Relaxed structures from a DFT study of Al on Si's site at the Si core of the 90° Shockley partial in SiC (F-43m)

They can include metastable forms and reference structures, such as a clean host or a free molecule. Learned potentials proposed many of the starting structures, and made any amorphous part.

The defect in the dipole's cell (AlC288Si287, charge +1), relaxed in r2SCAN:
576
Lattice="15.0888 -15.1411 0.0158 16.9147 15.1411 -0.0209 0 0 12.3218" pbc="T T T"
C 8.442 -7.885 0.014
Si 15.608 -7.254 0.006
Si 20.909 -7.252 0.004
C 15.643 -5.363 0.006
C 20.928 -5.38 0.008
Si 22.7 -4.783 0.025
Si 6.598 -4.713 0.007
Si 17.431 -4.735 0.005
C 22.752 -2.898 0.025
C 27.848 -2.913 0.005
C 17.534 -2.846 0.003
Si 2.888 -2.204 0.002
Si 14.025 -2.196 0.002
C 7.796 -0.344 0.011
C 14.272 -0.31 0
C 16.273 2.212 -0.001
C 27.272 2.158 0.002
C 5.893 2.254 -0.004
C 11.079 2.366 0.007
Si 18.077 2.842 -0.005
Si 12.831 2.912 0.01
C 18.152 4.733 0.001
C 23.549 4.68 0.027
C 12.872 4.775 0.011
Si 25.352 5.327 0.002
Si 9.349 5.405 -0.001
Si 14.634 5.384 0.006
Si 19.949 5.351 0.004
C 9.343 7.254 0.004
C 14.639 7.261 0.007
C 19.965 7.25 0
Si 11.108 7.862 0.023
Si 16.403 7.89 0
Si 21.754 7.879 0.004
C 11.083 9.722 0.049
C 16.367 9.779 -0.006
C 21.729 9.781 -0.007
Si 12.83 10.36 0.005
Si 18.131 10.409 -0.01
Si 6.086 0.366 0.052
Si 23.544 2.754 0.064
Si 24.523 -2.321 0.17
Si 10.91 0.527 0.154
C 25.057 -0.498 0.605
C 26.592 -0.491 1.313
Si 8.807 0.514 1.257
C 13.059 -12.935 1.54
Si 14.819 -12.295 1.543
C 14.743 -10.406 1.544
C 20.034 -10.364 1.532
Si 11.132 -9.805 1.549
Si 16.509 -9.77 1.544
C 11.13 -7.886 1.545
C 16.493 -7.885 1.544
C 21.776 -7.872 1.546
Si 12.929 -7.253 1.546
Si 18.264 -7.252 1.544
C 18.292 -5.37 1.545
C 7.55 -5.304 1.544
C 12.963 -5.35 1.547
Si 20.067 -4.752 1.548
Si 9.369 -4.672 1.516
Si 14.769 -4.728 1.547
C 20.147 -2.868 1.542
C 3.825 -2.82 1.55
C 14.871 -2.834 1.548
C 9.414 -2.748 1.468
Si 11.333 -2.155 1.532
Si 16.692 -2.204 1.541
C 22.169 -0.381 1.489
C 16.925 -0.318 1.527
Si 18.755 0.311 1.499
Si 30.181 0.313 1.5
C 3.265 2.229 1.528
C 13.648 2.223 1.547
C 18.957 2.198 1.529
C 8.456 2.331 1.495
Si 26.27 2.726 1.549
Si 20.793 2.802 1.533
Si 4.986 2.91 1.52
Si 15.427 2.852 1.544
Si 10.208 2.961 1.542
C 15.496 4.739 1.545
C 20.845 4.707 1.542
C 26.245 4.665 1.536
C 10.223 4.806 1.548
Si 6.697 5.417 1.52
Si 17.276 5.368 1.542
C 22.667 7.248 1.547
C 17.291 7.259 1.541
Si 13.751 7.878 1.548
Si 19.071 7.888 1.539
C 13.716 9.754 1.548
C 19.041 9.785 1.533
Si 15.465 10.397 1.534
Si 20.82 10.423 1.532
C 15.375 12.284 1.519
Si 17.114 12.929 1.516
C 16.905 14.822 1.499
Si 23.547 -7.284 1.556
Si 7.545 -7.238 1.557
C 23.542 -5.439 1.562
Si 25.292 -4.832 1.627
Si 21.922 -2.271 1.555
Si 26.966 -2.326 1.553
Si 5.605 -2.149 1.56
C 5.306 -0.26 1.603
C 11.744 -0.296 1.594
Si 3.48 0.345 1.56
Si 13.495 0.333 1.562
Si 22.654 5.324 1.566
Si 11.994 5.39 1.55
C 11.991 7.25 1.56
C 25.264 -2.99 1.716
C 24.384 2.107 1.655
Si 23.918 0.233 1.868
C 9.121 -0.279 2.939
Si 8.606 -2.108 3.033
C 29.285 -0.335 3.002
Si 21.337 0.268 3.019
Si 27.404 0.266 2.958
Si 7.579 2.962 3.029
C 15.717 -12.926 3.083
Si 17.464 -12.283 3.086
C 12.053 -10.422 3.085
C 17.397 -10.401 3.085
Si 13.836 -9.781 3.084
Si 19.15 -9.756 3.082
C 8.443 -7.888 3.093
C 13.824 -7.886 3.085
C 19.133 -7.887 3.085
Si 15.608 -7.255 3.085
Si 20.895 -7.266 3.086
Si 10.237 -7.236 3.084
C 15.644 -5.365 3.086
C 20.902 -5.412 3.089
C 10.257 -5.309 3.075
Si 22.669 -4.841 3.095
Si 12.079 -4.705 3.089
Si 17.431 -4.736 3.085
Si 6.652 -4.644 3.088
C 22.675 -3.017 3.091
C 27.85 -2.9 3.1
C 12.161 -2.804 3.1
C 17.53 -2.848 3.083
C 6.647 -2.668 3.083
Si 2.863 -2.203 3.079
Si 14.02 -2.19 3.094
Si 19.322 -2.224 3.079
C 2.615 -0.31 3.072
C 14.288 -0.306 3.115
C 19.539 -0.335 3.058
Si 0.82 0.323 3.061
Si 16.099 0.325 3.088
Si 10.879 0.352 3.114
C 11.021 2.242 3.071
C 16.284 2.212 3.081
C 21.656 2.156 3.096
C 27.247 2.163 3.061
C 5.826 2.354 3.066
Si 18.086 2.84 3.075
Si 29.035 2.819 3.055
Si 12.795 2.86 3.083
C 12.848 4.739 3.088
C 18.159 4.734 3.079
C 23.546 4.679 3.127
C 7.58 4.812 3.053
Si 25.353 5.324 3.084
Si 9.344 5.41 3.081
Si 14.621 5.366 3.085
Si 19.956 5.355 3.082
C 14.63 7.247 3.086
C 9.339 7.26 3.087
C 19.977 7.262 3.078
Si 11.109 7.853 3.105
Si 16.397 7.882 3.08
Si 21.771 7.899 3.082
C 11.092 9.704 3.131
C 16.36 9.77 3.075
C 21.763 9.826 3.071
Si 12.828 10.361 3.094
Si 18.123 10.403 3.07
C 18.025 12.293 3.058
Si 14.467 12.917 3.051
Si 6.013 0.502 3.195
Si 23.533 2.755 3.184
Si 24.356 -2.345 3.268
C 23.842 -0.512 3.732
Si 8.105 0.516 4.251
C 22.302 -0.501 4.405
C 26.737 -0.379 4.544
C 13.041 -12.938 4.618
Si 14.809 -12.299 4.622
C 14.737 -10.409 4.626
C 20.031 -10.363 4.631
Si 11.151 -9.783 4.627
Si 16.504 -9.772 4.625
C 11.141 -7.876 4.623
C 16.489 -7.887 4.627
C 21.778 -7.874 4.626
Si 18.26 -7.255 4.626
Si 23.547 -7.276 4.641
Si 7.544 -7.24 4.633
Si 12.935 -7.249 4.625
C 12.969 -5.351 4.625
C 18.286 -5.377 4.627
C 23.544 -5.424 4.647
C 7.549 -5.306 4.627
Si 20.06 -4.765 4.627
Si 9.364 -4.67 4.625
Si 14.773 -4.729 4.627
C 20.133 -2.892 4.624
C 3.805 -2.836 4.613
C 14.878 -2.839 4.629
C 9.401 -2.739 4.627
Si 21.905 -2.327 4.613
Si 26.96 -2.271 4.63
Si 5.571 -2.152 4.612
Si 16.693 -2.205 4.625
C 16.927 -0.319 4.627
Si 3.412 0.335 4.623
Si 18.735 0.314 4.606
Si 30.151 0.31 4.564
C 3.255 2.228 4.614
C 13.637 2.223 4.627
C 18.945 2.204 4.619
C 8.439 2.324 4.557
Si 15.424 2.848 4.621
Si 20.774 2.817 4.621
Si 26.341 2.805 4.634
Si 4.977 2.913 4.611
Si 10.196 2.909 4.604
C 15.493 4.735 4.624
C 20.839 4.718 4.626
C 26.281 4.709 4.619
C 10.216 4.772 4.614
Si 22.647 5.336 4.647
Si 6.699 5.41 4.599
Si 11.985 5.375 4.63
Si 17.275 5.364 4.62
C 11.987 7.239 4.641
C 17.289 7.254 4.619
C 22.664 7.255 4.627
Si 13.748 7.869 4.628
Si 19.069 7.882 4.618
C 13.716 9.743 4.627
C 19.036 9.777 4.609
Si 15.461 10.396 4.613
Si 20.813 10.414 4.607
C 15.369 12.286 4.598
Si 17.107 12.929 4.594
C 16.886 14.823 4.573
Si 25.301 -4.822 4.685
C 25.278 -2.971 4.74
Si 11.294 -2.154 4.657
C 5.154 -0.287 4.65
C 11.584 -0.27 4.707
Si 13.436 0.342 4.656
C 24.559 2.141 4.739
Si 24.989 0.259 4.952
C 7.803 -0.288 5.945
Si 21.51 0.259 6.049
Si 8.315 -2.144 6.092
C 19.628 -0.339 6.105
C 29.364 -0.339 6.122
Si 27.568 0.264 6.079
Si 6.04 0.359 6.126
C 21.688 2.156 6.138
C 5.879 2.251 6.132
Si 7.592 2.947 6.102
C 7.579 4.796 6.131
Si 18.125 10.404 6.149
C 18.028 12.295 6.138
Si 14.471 12.908 6.14
C 15.713 -12.927 6.165
Si 17.459 -12.281 6.162
C 12.056 -10.415 6.169
C 17.399 -10.398 6.168
Si 13.837 -9.778 6.168
Si 19.151 -9.745 6.165
C 8.443 -7.887 6.174
C 13.824 -7.883 6.168
C 19.14 -7.874 6.169
Si 15.608 -7.254 6.168
Si 20.908 -7.253 6.167
Si 10.24 -7.245 6.164
C 15.643 -5.363 6.169
C 20.927 -5.381 6.171
C 10.269 -5.331 6.153
Si 22.7 -4.783 6.185
Si 6.599 -4.709 6.163
Si 12.086 -4.717 6.166
Si 17.431 -4.735 6.168
C 22.752 -2.899 6.186
C 27.846 -2.915 6.167
C 6.521 -2.813 6.152
C 12.184 -2.822 6.172
C 17.534 -2.846 6.166
Si 2.869 -2.207 6.158
Si 14.025 -2.198 6.171
Si 19.334 -2.221 6.156
C 2.607 -0.315 6.168
C 14.274 -0.313 6.18
Si 0.801 0.322 6.151
Si 16.082 0.323 6.161
C 16.272 2.21 6.164
C 27.271 2.158 6.164
C 11.07 2.347 6.158
Si 18.077 2.841 6.158
Si 23.544 2.754 6.225
Si 29.046 2.83 6.151
Si 12.823 2.902 6.164
C 18.151 4.732 6.162
C 23.549 4.679 6.187
C 12.866 4.767 6.17
Si 25.352 5.326 6.162
Si 9.346 5.396 6.151
Si 14.629 5.379 6.165
Si 19.949 5.351 6.165
C 9.34 7.247 6.161
C 19.965 7.249 6.161
C 14.635 7.256 6.167
Si 11.105 7.857 6.182
Si 16.4 7.886 6.16
Si 21.754 7.879 6.164
C 11.082 9.719 6.209
C 16.362 9.773 6.154
C 21.729 9.783 6.151
Si 12.828 10.357 6.166
Si 24.523 -2.322 6.331
Si 10.893 0.504 6.291
C 25.057 -0.498 6.765
Si 8.776 0.52 7.297
C 26.592 -0.492 7.475
C 9.39 -2.736 7.619
C 8.457 2.332 7.62
C 13.058 -12.935 7.704
Si 14.817 -12.294 7.706
C 14.742 -10.406 7.708
C 20.042 -10.38 7.698
Si 11.131 -9.805 7.711
Si 16.508 -9.77 7.707
C 11.13 -7.887 7.708
C 16.493 -7.885 7.707
C 21.779 -7.885 7.705
Si 12.929 -7.254 7.709
Si 18.263 -7.252 7.708
Si 23.548 -7.289 7.714
Si 7.544 -7.242 7.714
C 12.963 -5.352 7.712
C 18.292 -5.371 7.708
C 23.542 -5.443 7.722
C 7.547 -5.31 7.7
Si 20.067 -4.753 7.71
Si 9.361 -4.668 7.67
Si 14.769 -4.73 7.71
C 20.148 -2.87 7.703
C 3.817 -2.827 7.704
C 14.872 -2.837 7.715
Si 21.923 -2.272 7.716
Si 26.965 -2.328 7.714
Si 5.599 -2.189 7.704
Si 11.315 -2.158 7.696
Si 16.692 -2.206 7.705
C 22.169 -0.382 7.65
C 5.311 -0.294 7.705
C 16.927 -0.319 7.693
Si 3.44 0.345 7.689
Si 13.471 0.334 7.732
Si 18.756 0.31 7.662
Si 30.175 0.312 7.668
C 3.274 2.227 7.687
C 13.636 2.222 7.709
C 18.957 2.198 7.691
Si 26.27 2.726 7.71
Si 20.793 2.802 7.695
Si 5 2.899 7.655
Si 15.42 2.85 7.705
Si 10.203 2.964 7.681
C 15.492 4.736 7.705
C 20.845 4.706 7.703
C 26.245 4.664 7.697
C 10.221 4.806 7.702
Si 22.653 5.323 7.726
Si 6.707 5.4 7.677
Si 11.991 5.389 7.708
Si 17.273 5.366 7.702
C 11.99 7.249 7.719
C 22.666 7.246 7.707
C 17.289 7.257 7.701
Si 13.749 7.877 7.709
Si 19.069 7.884 7.699
C 13.715 9.752 7.709
C 19.037 9.781 7.692
Si 15.463 10.396 7.695
Si 20.815 10.414 7.689
C 15.373 12.282 7.682
Si 17.111 12.928 7.678
C 16.896 14.821 7.674
Si 25.292 -4.835 7.787
C 11.698 -0.295 7.765
C 24.384 2.106 7.816
C 25.263 -2.992 7.876
Si 23.919 0.232 8.029
C 8.877 -0.263 9.02
Si 27.403 0.265 9.121
C 15.727 -12.926 9.245
Si 17.472 -12.281 9.246
C 12.053 -10.422 9.247
C 17.402 -10.403 9.246
Si 13.835 -9.781 9.246
Si 19.156 -9.764 9.244
C 13.824 -7.887 9.247
C 19.136 -7.894 9.246
Si 15.608 -7.256 9.247
Si 20.899 -7.273 9.246
Si 10.234 -7.233 9.244
C 15.644 -5.367 9.248
C 20.904 -5.417 9.249
C 10.251 -5.301 9.234
Si 6.645 -4.667 9.243
Si 17.431 -4.736 9.247
C 17.532 -2.849 9.244
C 6.63 -2.708 9.231
Si 2.873 -2.209 9.241
Si 19.323 -2.224 9.24
Si 8.542 -2.117 9.178
C 2.647 -0.309 9.238
C 19.542 -0.336 9.219
C 29.283 -0.335 9.168
Si 0.827 0.325 9.226
Si 16.093 0.324 9.249
Si 21.338 0.268 9.18
Si 10.803 0.385 9.243
Si 5.871 0.488 9.229
C 16.278 2.211 9.242
C 27.247 2.164 9.223
C 5.874 2.296 9.22
C 10.998 2.26 9.229
Si 18.083 2.839 9.236
Si 29.035 2.82 9.218
Si 7.634 2.928 9.196
Si 12.786 2.865 9.242
C 12.845 4.743 9.248
C 18.156 4.733 9.24
C 7.585 4.786 9.213
Si 25.352 5.323 9.245
Si 9.348 5.407 9.241
Si 14.62 5.367 9.245
Si 19.954 5.353 9.242
C 14.63 7.248 9.247
C 9.338 7.257 9.247
C 19.974 7.259 9.239
Si 16.397 7.883 9.241
Si 21.768 7.893 9.242
C 16.362 9.772 9.236
C 21.757 9.817 9.23
Si 18.125 10.404 9.23
C 18.032 12.296 9.22
Si 14.467 12.918 9.214
C 8.441 -7.888 9.254
Si 22.67 -4.844 9.255
Si 12.076 -4.704 9.25
C 22.675 -3.019 9.251
C 27.85 -2.9 9.262
C 12.151 -2.802 9.262
Si 14.014 -2.192 9.256
C 14.272 -0.307 9.276
C 21.657 2.155 9.257
Si 23.533 2.755 9.345
C 23.546 4.678 9.288
Si 11.11 7.853 9.265
C 11.091 9.704 9.291
Si 12.828 10.362 9.255
Si 24.356 -2.346 9.429
C 23.843 -0.513 9.893
C 22.302 -0.502 10.566
C 26.735 -0.379 10.706
Si 30.156 0.311 10.726
Al 8.446 0.493 10.733
C 16.899 14.824 10.736
C 13.045 -12.938 10.778
Si 14.813 -12.298 10.783
C 14.739 -10.409 10.786
C 20.047 -10.379 10.786
Si 11.15 -9.782 10.788
Si 16.506 -9.773 10.786
C 11.139 -7.873 10.783
C 16.49 -7.888 10.787
C 21.782 -7.88 10.786
Si 18.261 -7.256 10.785
Si 23.549 -7.277 10.803
Si 7.543 -7.242 10.794
Si 12.934 -7.248 10.786
C 12.968 -5.351 10.784
C 18.287 -5.378 10.787
C 23.545 -5.425 10.808
C 7.545 -5.31 10.788
Si 20.061 -4.766 10.786
Si 25.302 -4.822 10.846
Si 9.355 -4.664 10.784
Si 14.773 -4.73 10.787
C 20.134 -2.893 10.784
C 3.824 -2.825 10.776
C 14.878 -2.84 10.787
C 9.375 -2.719 10.784
Si 21.905 -2.328 10.773
Si 26.96 -2.27 10.791
Si 5.607 -2.188 10.771
Si 11.271 -2.156 10.812
Si 16.694 -2.206 10.784
C 5.325 -0.285 10.781
C 11.51 -0.258 10.846
C 16.928 -0.32 10.783
Si 18.736 0.314 10.765
Si 3.456 0.352 10.777
Si 13.417 0.352 10.806
C 3.281 2.231 10.77
C 13.627 2.229 10.785
C 18.945 2.203 10.779
C 8.461 2.392 10.762
Si 20.773 2.817 10.782
Si 26.341 2.806 10.796
Si 5.009 2.899 10.795
Si 10.207 2.949 10.781
Si 15.42 2.85 10.78
C 15.492 4.737 10.784
C 20.838 4.717 10.787
C 26.28 4.71 10.78
C 10.23 4.8 10.78
Si 22.646 5.335 10.808
Si 6.711 5.402 10.764
Si 11.994 5.39 10.793
Si 17.275 5.365 10.781
C 11.993 7.25 10.802
C 17.29 7.257 10.78
C 22.663 7.253 10.788
Si 13.752 7.876 10.789
Si 19.071 7.884 10.779
C 13.72 9.748 10.788
C 19.04 9.782 10.771
Si 15.465 10.399 10.775
Si 20.819 10.414 10.77
C 15.375 12.289 10.759
Si 17.115 12.931 10.757
C 25.278 -2.971 10.901
C 24.559 2.141 10.901
Si 24.988 0.259 11.113
Si 21.51 0.259 12.21
Si 27.569 0.264 12.238
C 15.722 -12.926 12.321
Si 17.468 -12.282 12.329
C 12.057 -10.414 12.329
C 17.402 -10.399 12.324
Si 13.838 -9.777 12.328
Si 19.155 -9.746 12.323
C 13.824 -7.882 12.327
C 19.142 -7.874 12.323
Si 10.239 -7.242 12.323
C 10.267 -5.326 12.311
Si 12.085 -4.714 12.323
C 6.521 -2.825 12.322
C 12.182 -2.817 12.321
Si 8.314 -2.16 12.305
Si 19.334 -2.221 12.316
C 2.667 -0.309 12.321
C 19.628 -0.339 12.265
C 29.365 -0.338 12.28
Si 0.828 0.325 12.305
Si 16.083 0.325 12.312
C 21.688 2.156 12.298
Si 29.047 2.83 12.311
Si 7.604 2.962 12.293
C 7.581 4.81 12.311
C 18.041 12.302 12.3
Si 14.473 12.909 12.3
